Simulation summary

Q: What does PBEsol ΔSCF on r2SCAN+rVV10 geometries give for an F atom (bonded to Si of the surface; one of 2 alike) of reacted F2 (split into 2 × F (on Si)) on Si(100)-(2×1) with every dimer capped by one NH2 and one H, the NH2 groups aligned on one side of the row (areal coverage of 0.85 per square nanometer) (remark: not checked against measurements; other products may be lower)?
A: The core-level F 1s binding-energy shift (relative to F bonded to F in gaseous F2) is -7.00 eV.

Task: estimate the r2SCAN+rVV10 result for polar orthorhombic (Pca21) HfO2 with Y on 12.5% of the cation sites and Nb on 12.5% of the cation sites (stress-free, one quasi-random Hf24Y4Nb4O64 cell).
Answer: mean static permittivity (at fixed strain) 23.6, static permittivity along the long axis a (at fixed strain) 20.7, static permittivity along b (at fixed strain) 25.7 and static permittivity along the polar axis c (at fixed strain) 24.5

Task: estimate the ωB97M-V//ωB97X-D3(BJ) result for the gas-phase addition WOF4 + SiH4 → W(SiH3)(OH)F4.
Answer: Eckart tunneling factor at the highest transition state (100 °C) 5.1, Eckart tunneling factor at the highest transition state (200 °C) 2.5, Eckart tunneling factor at the highest transition state (300 °C) 1.8 and Eckart tunneling factor at the highest transition state (400 °C) 1.5

Q: What does DFT-r2SCAN give for the 12 O atoms (those within 4 Å of the defect) at interstitial H (charge -1; as H on metal; nearest metals In at 1.8 Å, In at 2.6 Å, In at 3.2 Å, In at 3.4 Å and Ga at 3.4 Å) in amorphous mixed oxide of indium, gallium and zinc in the atomic proportions 1:2:1 (remark: not checked against measurements; a learned potential made the glass; usually not the lowest form at this charge; without the cell's charged background, about 0.2 eV higher per unit of positive charge)?
A: The mean initial-state O 1s binding-energy shift (relative to the same atoms without the defect) is 0.02 eV.

Task: estimate the B3LYP-D4/C-PCM result for the aqueous cleavage of the Si-N bond of Si(NH2)2-NH in the ring Si(NH2)2NH(SiH2NH) (a cluster model of silicon nitride) by HF with H3O⁺ (reactants plus 3 explicit H2O, preformed etchant complex conc. 1 M, associative mechanism) (remark: this method missed its lab check; ωB97M-V's Si-N barriers are far below those from measured etch rates).
Answer: Gibbs energy rise at 25 °C (between the two points that set ωB97M-V's barrier) 20.3 kJ/mol

Q: What does DFT-r2SCAN give for an O atom (bonded to 3 Ga; 3.70 Å from the defect) at interstitial H (charge -1; as a hydroxyl; nearest metals Ga at 2.6 Å, Ga at 2.6 Å, Ga at 2.8 Å, Ga at 2.9 Å and Ga at 3.1 Å) in Ga2O3 with an amorphous structure (remark: such values missed their lab check; a learned potential made the glass; metals trap two of the electrons, and in HSE06 such forms are almost never as stable as charge +1; includes a lasting rearrangement of the glass)?
A: The quadrupole coupling C_Q of ¹⁷O is 5.63 MHz and the field-gradient asymmetry η is 0.07.

Task: estimate the DFT-PBEsol result for the band of the Si-Cl stretch of Cl bonded to Si (mixed with the skeletal bend at SiH bonded to Cl and two O; one mode per cell) at the reacting site after the step O-SiHCl2* + H2O → O-SiHCl(OH)* + HCl (earlier: SiHCl3 binds at O-H and loses Cl as HCl) on amorphous SiO2 with 4.1 OH per nm² (1.5 nm² cell) (remark: not checked against measurements; one small patch, and a learned potential made the glass; the product may have lower forms; less sure, as it couples to atoms that were held).
Answer: infrared intensity (per cell, field normal to the surface) 0.2 km/mol

Task: estimate the DFT-r2SCAN result for O vacancy near the amorphous HfO2/amorphous SiO2 interface (3.1 Å from interface 1 in a-SiO2, coordinated by 2 Si) (remark: one site in one model; shallow levels aren't counted).
Answer: stable charge with the Fermi level at the VBM of amorphous HfO2 2 e and stable charge with the Fermi level at the CBM of amorphous HfO2 -1 e

Q: What does HSE06 on r2SCAN geometries give for an O atom (bonded to 2 In and 1 Ga at 1.81 to 2.12 Å) in amorphous mixed oxide of indium, gallium and zinc in the atomic proportions 2:1:1 (defect-free, melt-quenched sample 6) (remark: such values missed their lab check; a learned potential made the glass)?
A: The quadrupole coupling C_Q of ¹⁷O is 5.84 MHz.

Task: estimate the PBEsol at r2SCAN's lattice result for the O-H pair (O_F–H_i) in fluorite calcium difluoride (charge 0, C3v symmetry, local vibrational mode: the highest of 2, mainly a stretch of O-H).
Answer: harmonic wavenumber 3621 cm-1

Task: estimate the HSE06+rVV10 on r2SCAN+rVV10 geometries result for one Cr atom on free-standing monolayer 1H-MoTe2 with two Te vacancies, one in each face and as close as they can be (where it lands, in a periodic sheet of 61 atoms).
Answer: highest filled level relative to the vacuum (on the atom's side) -4.94 eV and lowest empty level relative to the vacuum (on the atom's side) -3.79 eV

Task: estimate the HSE06 on r2SCAN geometries result for one excess Li atom in amorphous Si-rich silicon nitride (SiN) hydrogenated to 13 at.% H (net charge +1, Fermi energy at midgap, cell average over ground-state sites) (remark: not checked against measurements; the glass is a bond-switching model).
Answer: solution energy (against a free Li atom) -2.59 eV

Task: estimate the DFT-r2SCAN result for a Ga atom (bonded to 4 O; 3.84 Å from the defect) at interstitial H (charge +1; as a hydroxyl; nearest metals Zn at 2.4 Å, In at 2.6 Å, In at 2.7 Å, In at 2.8 Å and In at 2.8 Å) in amorphous InGaZnO4 (cooled at 3 K/ps) (remark: such values missed their lab check; a learned potential made the glass).
Answer: quadrupole coupling C_Q of ⁷¹Ga -13.2 MHz and field-gradient asymmetry η 0.57

Task: estimate the optB88-vdW//rev-vdW-DF2 result for the elementary step RhCl(CO)2* → RhCl(CO)* + CO* on Rh(111) at an Cl precoverage of 3.0 nm⁻² (surface cell area 1.01 nm²) (remark: this method puts whole depositions too far uphill).
Answer: reaction energy (each species adsorbed separately) -0.47 eV

Task: estimate the DFT-r2SCAN result for an O atom (neighbours Ga at 2.02 Å (which has 5 O), In at 2.05 Å (4 O), In at 2.10 Å (5 O); 2.67 Å from the defect) at an O vacancy (charge +1; the missing O was bonded to 4 In; nearest metals In at 1.9 Å, In at 2.1 Å, In at 2.3 Å, In at 2.5 Å and Ga at 3.4 Å) in amorphous In-Ga oxide (In:Ga = 2:1) (remark: a learned potential made the glass; it may ionize in a larger cell; this form is never the stable one in HSE06).
Answer: net s spin on the atom (in its PAW sphere) 0.006 electrons and net p spin on the atom (in its PAW sphere) 0.066 electrons

Q: What does rev-vdW-DF2//r2SCAN+rVV10 give for the reaction MoOF4 → MoOF3* + F* at a full inhibitor layer of acetic acid (bound by AcOH → C2H3O2* + ½ H2; 5.6 per nm²) on clean (100) surface of TiN (1.78 nm² supercell) (remark: not checked against measurements; other bonds change too; the inhibitors move aside, over an unknown barrier)?
A: The reaction energy (from the separated reactants to the adsorbed products) is -0.74 eV.

Task: estimate the harmonic transition-state theory on r2SCAN+rVV10//rev-vdW-DF2 result for the reaction WOF4* + Al* → WOF3* + AlF* on W(110) (remark: the same calculation in rev-vdW-DF2 missed its lab check on barriers; the path may rise further; only an estimate, as no saddle converged).
Answer: log10 of the forward rate constant in s⁻¹ (200 °C, per site at unit coverages) 12.6, log10 of the forward rate constant in s⁻¹ (300 °C, per site at unit coverages) 12.6, log10 of the forward rate constant in s⁻¹ (400 °C, per site at unit coverages) 12.7 and log10 of the backward rate constant in s⁻¹ (300 °C, per site at unit coverages) -1.9

Q: What does r2SCAN-D4//ωB97X-D3(BJ) give for gaseous PF5 (name: phosphorus pentafluoride) (remark: not checked against measurements)?
A: The adiabatic ionization energy (the cation is in loosely held pieces) is 13.03 eV, the adiabatic electron affinity is 1.14 eV and the anion vertical detachment energy is 3.15 eV.

Q: What does transition-state theory on optB88-vdW//r2SCAN+rVV10 (no better than guessing on published processes) give for the initial uptake of MoCl5 with no inhibitor on uncovered Mo(110) compared with OH/NH-terminated β-Si3N4(0001) (6.0 and 6.0 per nm² respectively) (under 10 Pa of precursor) (remark: r2SCAN+rVV10 missed its lab check on sticking probabilities; first steps on ideal surfaces, not a film's selectivity; the slab has a lower form; this approach missed its lab check on selectivity; uptake on Mo(110) may be too high; uptake on hydroxylated Si3N4 may be too high)?
A: The log10 of the uptake rate on Mo(110) over that on hydroxylated Si3N4 (400 °C) is 4.2 and the log10 of the uptake rate on Mo(110) over that on hydroxylated Si3N4 (550 °C) is 4.2.

Q: What does spin-polarized r2SCAN+rVV10 on geometries relaxed without spin give for a zero-bias junction of FE ZrO2(001) (Pca2_1) with Ti-terminated TiN(111) on both sides (film thickness 6 cation planes, misfit strain taken up by rock-salt TiN, sharp interfaces, no domain walls, P measured from cubic fluorite) (remark: the same calculation in HSE06 missed its lab check; the film is so thin that its interfaces distort its middle)?
A: The electron barrier (interface that the polarization points away from) is 0.60 eV, the electron barrier (interface that the polarization points toward) is 0.35 eV, the hole barrier (interface that the polarization points away from) is 3.75 eV and the hole barrier (interface that the polarization points toward) is 3.99 eV.

Q: What does PBEsol ΔSCF on r2SCAN+rVV10 geometries give for a Si atom (in Br3Si; bonded to 3 Br, and to Ni of the surface) of reacted SiBr4 (split into Br3Si (on Al and Ni) and Br (on Al and Ni)) on bare NiAl (110) substrate (areal coverage of 1.08 per square nanometer) (remark: its lab check passed, but had no case like this; other products may be lower)?
A: The core-level Si 2p3/2 binding energy (from the Fermi level, calibrated to one measured line) is 101.32 eV.

Q: What does r2SCAN+rVV10//rev-vdW-DF2 give for the reaction CH3C(O)O* + O* → CH2C(O)O* + OH* on Mo(111) (remark: the same calculation in rev-vdW-DF2 missed its lab check)?
A: The activation barrier from the separately adsorbed reactants is 0.66 eV.

Task: estimate the ωB97X-D3(BJ) result for gaseous CHFI⁺ (singlet, cation of: fluoroiodomethyl radical).
Answer: Hirshfeld charge on the C atom 0.23 e, Hirshfeld charge on the H atom 0.14 e, Hirshfeld charge on the F atom 0.09 e and Hirshfeld charge on the I atom 0.53 e

Q: What does r2SCAN-D4//ωB97X-D3(BJ) give for the gas-phase dissociation BeO → Be + O (remark: not checked against measurements)?
A: The bond dissociation energy at 0 K is 4.72 eV.